First-principles data

- B2NP (R3m), (0001) biaxial strain, ε = +2%: DFT (PBE) (remark: without LO-TO splitting) highest optical phonon frequency at Γ 957 1/cm
- OSb2Y4 (I4/mmm): MACE-MPA-0 (machine-learned potential) (remark: without LO-TO splitting) highest optical phonon frequency at Γ 411 1/cm